DFT results

HSE06+D3 run on CBi2 in P2/m finished: volume = 25.3 A^3/atom
r2SCAN+rVV10 run on AlMoO3(PO4) in P2_1/c finished: ΔEf = -2.48 eV per atom
PBEsol+DMFT at 600 K with a fixed double counting run on Ba8Mo8O23 in I4/mmm, double counting: fixed, bands: pbesol, kelvin: 600 finished: magnetic-ion contribution to the states at the poorer edge of the DMFT gap (0 if there is no gap or a wide band sets it) = 0.00 %
PBEsol+DMFT at 600 K with U = 4.5 eV, paramagnetic run on Cs2MoCl6 in Fm-3m, u: 4.5, double counting: following, bands: pbesol, kelvin: 600 finished: Eg (DMFT, paramagnetic) = 0.0 eV, largest screened local moment along one axis from paramagnetic DMFT = 1.88 Bohr magnetons, maximum instantaneous local moment along a single axis (DMFT) = 2.28 Bohr magnetons
r²SCAN run on VMn4B3 in I4/mcm, (111) surface plane finished: surface energy σ = 2.77 J/m2
a switching path (energies and Berry phases in r2SCAN+U) run on BaVF4 in Cmc2_1 finished: intrinsic coercive field = 41.1 MV/cm
r²SCAN run on SrTiInSi2 in P4_2/mmc finished: calculated band-gap energy = 0.00 eV
HSE run on Cs2Fe2HfO3(PO4)2 in R32 finished: calculated direct gap Eg^dir = 4.55 eV, volumetric mass density = 4.43 g/cm3, E_hull (compound itself excluded from the hull) = 30 meV atom⁻¹
r²SCAN run on Ba3CaGeN4 in C2 finished: ΔEf = -0.74 eV per atom
r²SCAN run on CaPtGa2O5 in Pccn finished: net magnetic moment μ = 0.00 μB per atom
r²SCAN run on La2Fe3Ga9 in Cmcm finished: net magnetic moment μ = 0.00 μB per atom
r2SCAN+rVV10 run on LiBiO3 in Pccn finished: net magnetic moment μ = 0.00 μB per atom
r²SCAN run on α-FeSi2 (remark: the magnetic order is undecided) finished: maximum magnetic moment on an individual atom = 0.18 Bohr magnetons, saturation magnetisation μ_0M_s = 0.05 T, magnitude of the spin polarisation of the Fermi-level density of states = 73 %, energy advantage of parallel spin alignment over the best alternative arrangement = -0.2 meV per magnetic atom
r²SCAN run on MgCu2Ag in P3 finished: volume = 14.9 A^3/atom
the RPA on formation and cohesion (on r2SCAN's orbitals) run on Ti3AlN in Cmcm finished: cohesive energy E_coh from ACFDT-RPA = 5.34 eV per atom
a learned potential, on a structure that the potential relaxed and DFT didn't run on SrH2B2O5 in P1 finished: volume of the MLFF-optimized structure without DFT optimization = 8.84 A^3/atom, energy of formation ΔEf from a machine-learned interatomic potential at the geometry optimized with that potential rather than DFT = -2.366 eV per atom, ML-potential decomposition energy (negative if stable, structure relaxed by the potential and not by DFT) = 134 meV atom⁻¹